Relaxed structures from a DFT study of Si on Hf's site next to W on Hf's site in HfO2 (P21/c)

They can include metastable forms and reference structures, such as a clean host or a free molecule. Learned potentials proposed many of the starting structures, and made any amorphous part.

A periodic cell (Hf46O96SiW, net moment 2 μB), relaxed in DD-r2SCAN (22% exact exchange):
144
Lattice="-4.2408 10.328 -5.2028 4.2408 10.328 5.2028 11.0645 -5.164 -5.2028" pbc="T T T"
Hf 7.668 7.535 -8.925
O 5.991 6.679 -8.115
O 6.652 9.122 -7.702
O 6.809 4.392 -7.334
O 8.389 6.679 -7.05
O 8.484 1.732 -7.005
O 3.321 6.92 -6.999
W 5.141 2.854 -6.666
Hf 5.087 7.938 -6.715
Hf -0.031 7.952 -6.728
Hf 7.27 0.236 -6.286
Si 7.811 5.308 -6.333
Hf 2.205 5.385 -6.292
Hf 2.202 10.529 -6.281
Hf 7.275 10.548 -6.289
O 9.085 4.322 -6.068
O 8.99 -0.862 -6.012
O 3.905 4.322 -6.026
O -1.206 9.444 -5.995
O 8.986 9.436 -5.997
O 3.916 9.479 -5.984
O 10.84 -3.843 -5.371
O 5.691 1.28 -5.339
O 10.848 1.323 -5.32
O 0.604 6.493 -5.321
O 10.796 6.483 -5.322
O 0.635 11.655 -5.313
O 5.745 11.677 -5.301
O 10.831 11.65 -5.306
O 5.544 6.597 -5.231
O 1.111 8.999 -5.093
O 6.244 9.038 -5.098
O 6.05 3.688 -5.021
O 7.891 5.877 -4.72
O 8.033 0.908 -4.431
O 2.879 5.997 -4.389
O -2.165 11.217 -4.427
O 2.942 11.202 -4.387
O 8.06 11.23 -4.389
Hf 4.656 4.966 -4.153
Hf 9.723 -0.207 -4.118
Hf 9.757 4.932 -4.102
Hf -0.459 10.122 -4.131
Hf 4.663 10.12 -4.124
Hf 9.734 10.116 -4.118
Hf 9.76 15.396 -4.054
Hf 6.802 7.49 -3.763
Hf 6.83 2.356 -3.677
Hf 11.971 2.364 -3.672
Hf 1.776 7.534 -3.695
Hf 11.956 7.537 -3.696
Hf 1.763 12.693 -3.684
Hf 12.008 12.678 -3.681
Hf 6.928 12.732 -3.64
O 8.576 8.549 -3.477
O 8.496 -1.618 -3.388
O 3.451 3.467 -3.378
O 8.554 3.476 -3.409
O -1.602 8.605 -3.407
O 3.48 8.615 -3.398
O 3.467 13.795 -3.39
O -1.668 13.761 -3.347
O 8.725 13.813 -3.274
O 5.288 1.244 -2.716
O 10.389 1.277 -2.717
O 0.196 6.417 -2.719
O 5.289 6.409 -2.677
O 10.389 6.408 -2.748
O 0.187 11.58 -2.709
O 5.373 11.599 -2.714
O 10.41 11.663 -2.691
O 5.281 16.75 -2.727
O 5.756 -1.247 -2.494
O 0.669 3.915 -2.502
O 5.778 3.906 -2.459
O 10.872 3.916 -2.482
O 0.693 9.073 -2.485
O 5.792 9.057 -2.507
O 10.845 9.101 -2.506
O 0.649 14.215 -2.471
O 5.794 14.244 -2.492
O 7.655 6.755 -1.952
O 2.504 1.695 -1.818
O 7.605 1.71 -1.789
O 12.704 1.722 -1.788
O 2.495 6.876 -1.792
O 12.685 6.886 -1.808
O 2.507 12.033 -1.802
O 7.693 12.074 -1.759
O 2.493 17.19 -1.807
Hf 9.292 7.935 -1.561
Hf -0.901 2.806 -1.539
Hf 4.213 2.794 -1.525
Hf 9.312 2.788 -1.507
Hf -0.833 7.91 -1.544
Hf 4.219 7.953 -1.518
Hf -0.908 13.11 -1.516
Hf 4.221 13.128 -1.521
Hf 1.336 0.215 -1.089
Hf 1.339 5.364 -1.082
Hf 6.424 5.367 -1.085
Hf 11.534 5.375 -1.072
Hf 1.329 10.541 -1.088
Hf 6.456 10.554 -1.095
Hf 1.315 15.697 -1.091
O 3.023 4.264 -0.764
O 8.146 4.276 -0.781
O 3.028 9.45 -0.792
O 8.112 9.401 -0.82
O 3.03 14.616 -0.799
O 13.245 4.303 -0.742
O 4.855 6.485 -0.097
O 9.956 6.491 -0.141
O 4.865 11.649 -0.134
O 0.223 3.832 0.094
O 5.34 3.836 0.134
O 10.482 3.841 0.135
O 0.219 8.997 0.133
O 5.343 9.001 0.112
O 10.435 9 0.092
O 0.232 14.153 0.1
O 5.335 14.155 0.101
O 0.23 19.343 0.227
O 2.066 6.022 0.815
O 12.243 6.037 0.808
O 7.188 6.067 0.767
O 2.055 11.199 0.794
O 7.166 11.184 0.786
O 2.064 16.365 0.798
Hf 3.769 4.933 1.105
Hf 8.893 4.958 1.078
Hf 3.782 10.118 1.081
Hf 8.879 10.107 1.071
Hf 3.8 15.276 1.068
Hf 5.987 7.528 1.523
Hf 11.09 7.565 1.518
Hf 6.013 12.698 1.507
O 2.603 8.631 1.83
O 7.691 8.62 1.805
O 2.597 13.789 1.789
O 4.425 6.402 2.501
O 4.434 11.585 2.464
O 4.902 9.064 2.748
Hf 3.337 7.976 3.73

A periodic cell (Hf46O96SiW, charge +2), relaxed in r2SCAN:
144
Lattice="-4.2421 10.3633 -5.2226 4.2421 10.3633 5.2226 11.0983 -5.1817 -5.2226" pbc="T T T"
Hf 7.709 7.547 -8.948
O 5.915 6.773 -8.061
O 6.557 9.095 -7.628
O 6.799 4.448 -7.396
O 8.408 6.701 -7.097
O 8.507 1.744 -7.036
O 3.451 7 -7.008
Hf -0.033 7.992 -6.751
Hf 5.133 2.877 -6.669
W 5.083 7.983 -6.747
Si 7.825 5.326 -6.378
Hf 7.3 0.242 -6.321
Hf 2.183 5.408 -6.296
Hf 2.183 10.579 -6.333
Hf 7.315 10.612 -6.297
O 9.084 4.329 -6.077
O 3.982 9.402 -6.083
O 9.004 -0.875 -6.01
O 3.89 4.357 -6.038
O -1.208 9.479 -6.018
O 8.998 9.46 -6.016
O 5.452 6.741 -5.415
O 10.859 -3.846 -5.342
O 5.731 1.291 -5.347
O 10.866 1.33 -5.338
O 0.605 6.525 -5.342
O 10.807 6.503 -5.349
O 0.65 11.686 -5.346
O 5.754 11.704 -5.325
O 10.862 11.684 -5.348
O 6.221 9.034 -5.16
O 1.132 9.037 -5.12
O 6.093 3.756 -4.998
O 7.83 5.925 -4.768
O 2.974 11.211 -4.453
O 8.063 0.916 -4.448
O 2.904 6.051 -4.421
O 8.062 11.243 -4.393
O -2.16 11.271 -4.444
Hf 9.74 -0.186 -4.133
Hf 4.633 4.946 -4.131
Hf 9.781 4.947 -4.116
Hf -0.452 10.153 -4.142
Hf 4.694 10.161 -4.114
Hf 9.778 10.16 -4.14
Hf 9.761 15.439 -4.079
Hf 6.859 7.533 -3.769
Hf 6.849 2.37 -3.684
Hf 12.007 2.376 -3.689
Hf 1.773 7.567 -3.707
Hf 11.986 7.559 -3.713
Hf 1.782 12.72 -3.71
Hf 12.057 12.71 -3.729
Hf 6.937 12.777 -3.66
O 8.588 8.59 -3.488
O 3.453 3.485 -3.391
O 8.565 3.502 -3.409
O -1.61 8.65 -3.417
O 3.489 8.661 -3.427
O -1.711 13.836 -3.351
O 3.478 13.836 -3.411
O 8.726 13.86 -3.358
O 8.528 -1.631 -3.342
O 5.319 6.434 -2.77
O 10.402 6.435 -2.763
O 5.298 1.245 -2.717
O 10.439 1.257 -2.726
O 0.191 6.443 -2.727
O 0.184 11.624 -2.732
O 5.352 11.623 -2.728
O 10.454 11.726 -2.727
O 5.367 16.815 -2.719
O 5.789 -1.256 -2.504
O 0.668 3.925 -2.491
O 10.895 3.933 -2.493
O 0.697 9.107 -2.493
O 5.822 9.092 -2.53
O 10.865 9.145 -2.517
O 0.646 14.256 -2.486
O 5.802 14.295 -2.494
O 5.776 3.909 -2.441
O 7.67 6.793 -1.957
O 2.506 1.697 -1.826
O 7.65 1.674 -1.809
O 12.738 1.741 -1.782
O 2.514 6.89 -1.812
O 12.705 6.919 -1.808
O 2.522 12.057 -1.829
O 7.651 12.137 -1.761
O 2.515 17.239 -1.827
Hf 9.318 7.978 -1.562
Hf -0.91 2.82 -1.526
Hf 4.212 2.807 -1.507
Hf 9.336 2.805 -1.511
Hf -0.838 7.944 -1.546
Hf 4.226 7.989 -1.534
Hf -0.903 13.162 -1.521
Hf 4.225 13.175 -1.526
Hf 1.327 0.219 -1.089
Hf 1.336 5.394 -1.081
Hf 6.442 5.386 -1.096
Hf 11.553 5.401 -1.084
Hf 1.328 10.583 -1.095
Hf 6.453 10.595 -1.093
Hf 1.321 15.75 -1.115
O 3.016 4.274 -0.762
O 8.156 4.279 -0.78
O 13.282 4.348 -0.757
O 3.029 9.473 -0.797
O 8.137 9.458 -0.831
O 3.034 14.653 -0.798
O 4.872 6.504 -0.133
O 9.967 6.52 -0.14
O 4.867 11.704 -0.119
O 5.346 3.842 0.144
O 0.216 3.857 0.147
O 10.5 3.854 0.133
O 0.206 9.032 0.137
O 5.354 9.035 0.106
O 10.468 9.03 0.093
O 0.23 14.2 0.097
O 5.367 14.228 0.105
O 0.226 19.41 0.22
O 2.074 6.059 0.814
O 7.211 6.085 0.768
O 12.263 6.077 0.822
O 2.056 11.246 0.791
O 7.184 11.235 0.794
O 2.077 16.42 0.783
Hf 3.775 4.949 1.108
Hf 8.911 4.968 1.085
Hf 3.783 10.147 1.088
Hf 8.891 10.143 1.074
Hf 3.8 15.321 1.083
Hf 5.998 7.55 1.513
Hf 11.09 7.601 1.493
Hf 5.998 12.73 1.524
O 7.717 8.643 1.803
O 2.599 8.669 1.839
O 2.59 13.845 1.813
O 4.434 6.427 2.491
O 4.419 11.622 2.494
O 4.919 9.097 2.754
Hf 3.347 8.019 3.741

A periodic cell (Hf46O96SiW, charge +1, net moment 1 μB), relaxed in r2SCAN:
144
Lattice="-4.2421 10.3633 -5.2226 4.2421 10.3633 5.2226 11.0983 -5.1817 -5.2226" pbc="T T T"
Hf 7.699 7.557 -8.95
O 5.954 6.748 -8.086
O 6.622 9.121 -7.695
O 6.807 4.429 -7.386
O 8.426 6.695 -7.102
O 8.508 1.739 -7.028
O 3.412 6.939 -7.023
Hf 5.135 2.881 -6.663
Hf -0.032 7.993 -6.75
W 5.102 7.973 -6.746
Si 7.831 5.328 -6.382
Hf 7.3 0.235 -6.311
Hf 2.198 5.425 -6.307
Hf 2.211 10.563 -6.316
Hf 7.302 10.596 -6.312
O 9.09 4.329 -6.078
O 9.003 -0.883 -6.003
O 3.88 4.33 -6.018
O 3.957 9.436 -6.028
O -1.212 9.476 -6.016
O 9.008 9.468 -6.024
O 10.861 -3.844 -5.36
O 5.732 1.29 -5.345
O 10.868 1.328 -5.336
O 0.599 6.523 -5.345
O 10.811 6.505 -5.347
O 5.414 6.741 -5.317
O 0.65 11.686 -5.34
O 5.76 11.712 -5.326
O 10.862 11.687 -5.344
O 6.244 9.044 -5.165
O 1.12 9.034 -5.111
O 6.095 3.754 -4.991
O 7.837 5.923 -4.773
O 8.061 0.905 -4.434
O 2.876 6.028 -4.399
O 2.967 11.22 -4.427
O 8.067 11.247 -4.398
O -2.163 11.266 -4.446
Hf 9.751 -0.198 -4.122
Hf 9.779 4.948 -4.117
Hf 4.639 4.964 -4.134
Hf 4.684 10.149 -4.132
Hf -0.456 10.156 -4.143
Hf 9.769 10.156 -4.138
Hf 9.768 15.447 -4.075
Hf 6.835 7.528 -3.784
Hf 6.849 2.367 -3.68
Hf 12.005 2.374 -3.687
Hf 1.772 7.565 -3.705
Hf 11.985 7.561 -3.714
Hf 1.778 12.724 -3.706
Hf 12.053 12.709 -3.723
Hf 6.939 12.774 -3.665
O 8.59 8.583 -3.497
O 3.457 3.481 -3.387
O 8.567 3.502 -3.412
O -1.611 8.646 -3.414
O 3.482 8.655 -3.41
O -1.691 13.824 -3.358
O 3.477 13.839 -3.41
O 8.726 13.869 -3.352
O 8.541 -1.64 -3.324
O 10.403 6.435 -2.765
O 5.301 1.244 -2.719
O 10.425 1.273 -2.727
O 0.189 6.442 -2.727
O 5.31 6.432 -2.731
O 0.187 11.623 -2.728
O 5.356 11.63 -2.732
O 10.456 11.719 -2.724
O 5.33 16.819 -2.731
O 5.782 -1.254 -2.5
O 0.671 3.927 -2.499
O 10.897 3.936 -2.495
O 0.694 9.108 -2.488
O 5.818 9.089 -2.533
O 10.865 9.141 -2.512
O 0.651 14.259 -2.482
O 5.806 14.301 -2.498
O 5.78 3.912 -2.439
O 7.67 6.787 -1.964
O 2.508 1.696 -1.826
O 7.642 1.694 -1.797
O 12.734 1.74 -1.785
O 2.505 6.898 -1.797
O 12.71 6.918 -1.817
O 2.518 12.066 -1.818
O 7.658 12.126 -1.77
O 2.508 17.244 -1.823
Hf 9.312 7.973 -1.564
Hf -0.906 2.822 -1.534
Hf 4.219 2.802 -1.51
Hf 9.338 2.807 -1.508
Hf -0.837 7.941 -1.544
Hf 4.224 7.988 -1.528
Hf -0.906 13.162 -1.523
Hf 4.233 13.177 -1.528
Hf 1.329 0.221 -1.089
Hf 1.337 5.39 -1.083
Hf 6.439 5.39 -1.093
Hf 11.554 5.406 -1.086
Hf 1.329 10.586 -1.095
Hf 6.454 10.594 -1.102
Hf 1.319 15.752 -1.11
O 3.022 4.277 -0.766
O 8.157 4.287 -0.782
O 13.281 4.346 -0.764
O 3.028 9.479 -0.794
O 8.136 9.452 -0.831
O 3.034 14.658 -0.802
O 4.866 6.506 -0.118
O 9.967 6.518 -0.143
O 4.869 11.694 -0.127
O 5.348 3.844 0.146
O 0.221 3.855 0.12
O 10.502 3.858 0.131
O 0.207 9.032 0.139
O 5.354 9.033 0.107
O 10.469 9.028 0.103
O 0.232 14.202 0.1
O 5.355 14.211 0.105
O 0.226 19.41 0.224
O 2.068 6.049 0.82
O 7.208 6.09 0.769
O 12.271 6.085 0.801
O 2.056 11.245 0.795
O 7.188 11.235 0.787
O 2.077 16.42 0.787
Hf 3.775 4.947 1.11
Hf 8.911 4.97 1.084
Hf 3.785 10.148 1.088
Hf 8.897 10.139 1.078
Hf 3.807 15.32 1.076
Hf 5.994 7.551 1.518
Hf 11.1 7.589 1.52
Hf 6.008 12.732 1.518
O 2.601 8.664 1.834
O 7.707 8.651 1.806
O 2.588 13.85 1.809
O 4.43 6.426 2.496
O 4.424 11.625 2.485
O 4.913 9.098 2.755
Hf 3.341 8.017 3.744

A periodic cell (Hf46O96SiW, net moment 2 μB), relaxed in r2SCAN:
144
Lattice="-4.2421 10.3633 -5.2226 4.2421 10.3633 5.2226 11.0983 -5.1817 -5.2226" pbc="T T T"
Hf 7.699 7.556 -8.961
O 6.013 6.705 -8.149
O 6.683 9.155 -7.729
O 6.827 4.413 -7.363
O 8.419 6.708 -7.074
O 8.515 1.739 -7.03
O 3.343 6.945 -7.024
Hf -0.019 7.984 -6.751
W 5.167 2.867 -6.693
Hf 5.114 7.968 -6.738
Si 7.834 5.332 -6.352
Hf 7.294 0.243 -6.313
Hf 2.221 5.408 -6.319
Hf 2.215 10.57 -6.306
Hf 7.299 10.589 -6.315
O 3.929 4.34 -6.055
O 9.113 4.335 -6.089
O 9.018 -0.864 -6.038
O -1.201 9.477 -6.02
O 3.934 9.512 -6.011
O 9.014 9.468 -6.023
O 10.87 -3.856 -5.394
O 5.705 1.285 -5.362
O 10.878 1.328 -5.342
O 0.611 6.516 -5.343
O 10.827 6.505 -5.344
O 5.566 6.617 -5.256
O 0.641 11.695 -5.336
O 5.763 11.718 -5.323
O 10.861 11.69 -5.33
O 1.125 9.029 -5.11
O 6.27 9.068 -5.115
O 6.081 3.704 -5.04
O 7.921 5.901 -4.727
O 8.06 0.911 -4.447
O 2.896 6.017 -4.404
O 2.957 11.239 -4.4
O -2.162 11.253 -4.441
O 8.087 11.267 -4.403
Hf 4.675 4.979 -4.165
Hf 9.753 -0.213 -4.132
Hf 9.791 4.943 -4.115
Hf 4.681 10.149 -4.139
Hf 9.764 10.144 -4.133
Hf -0.452 10.152 -4.145
Hf 9.792 15.445 -4.065
Hf 6.822 7.512 -3.777
Hf 6.852 2.358 -3.693
Hf 12.004 2.366 -3.687
Hf 1.784 7.555 -3.712
Hf 11.988 7.557 -3.712
Hf 1.771 12.731 -3.701
Hf 12.038 12.715 -3.696
Hf 6.946 12.77 -3.657
O 8.6 8.578 -3.492
O 8.519 -1.623 -3.404
O 3.464 3.477 -3.395
O 8.578 3.487 -3.423
O -1.605 8.636 -3.422
O 3.491 8.643 -3.415
O -1.667 13.809 -3.363
O 3.48 13.84 -3.406
O 8.746 13.859 -3.289
O 10.413 6.429 -2.76
O 5.302 1.248 -2.729
O 10.413 1.281 -2.729
O 0.196 6.439 -2.732
O 5.301 6.431 -2.691
O 0.189 11.618 -2.723
O 5.388 11.638 -2.727
O 10.432 11.696 -2.704
O 5.295 16.807 -2.738
O 5.777 -1.25 -2.5
O 0.678 3.93 -2.509
O 5.799 3.922 -2.468
O 10.906 3.929 -2.488
O 0.702 9.105 -2.492
O 5.811 9.09 -2.514
O 10.879 9.131 -2.513
O 0.658 14.263 -2.478
O 5.815 14.293 -2.499
O 7.674 6.784 -1.952
O 2.514 1.701 -1.823
O 7.626 1.718 -1.793
O 12.738 1.728 -1.792
O 2.506 6.899 -1.798
O 12.718 6.909 -1.813
O 2.517 12.075 -1.806
O 7.716 12.115 -1.763
O 2.503 17.25 -1.811
Hf 9.317 7.968 -1.565
Hf -0.899 2.821 -1.543
Hf 4.227 2.809 -1.53
Hf 9.337 2.803 -1.511
Hf -0.831 7.941 -1.548
Hf 4.233 7.986 -1.522
Hf -0.906 13.16 -1.52
Hf 4.235 13.178 -1.525
Hf 1.34 0.221 -1.095
Hf 1.342 5.388 -1.088
Hf 6.439 5.391 -1.09
Hf 11.561 5.398 -1.077
Hf 1.333 10.582 -1.094
Hf 6.471 10.595 -1.1
Hf 1.318 15.756 -1.098
O 3.03 4.28 -0.771
O 8.165 4.293 -0.787
O 8.13 9.433 -0.825
O 3.035 9.482 -0.798
O 3.038 14.667 -0.805
O 13.274 4.318 -0.746
O 4.863 6.508 -0.1
O 9.976 6.514 -0.143
O 4.873 11.69 -0.137
O 0.226 3.844 0.096
O 5.356 3.848 0.136
O 10.509 3.853 0.138
O 0.223 9.026 0.136
O 5.358 9.031 0.116
O 10.462 9.031 0.095
O 0.236 14.201 0.102
O 5.351 14.203 0.104
O 0.232 19.408 0.231
O 2.071 6.042 0.82
O 7.204 6.085 0.774
O 12.271 6.057 0.814
O 2.06 11.236 0.8
O 7.183 11.222 0.791
O 2.069 16.42 0.802
Hf 3.777 4.944 1.111
Hf 8.913 4.97 1.085
Hf 3.791 10.147 1.087
Hf 8.9 10.136 1.077
Hf 3.809 15.323 1.073
Hf 5.996 7.549 1.526
Hf 11.112 7.587 1.523
Hf 6.023 12.736 1.511
O 7.704 8.648 1.809
O 2.605 8.66 1.834
O 2.599 13.835 1.793
O 4.428 6.422 2.507
O 4.438 11.623 2.471
O 4.911 9.095 2.762
Hf 3.34 8.009 3.747
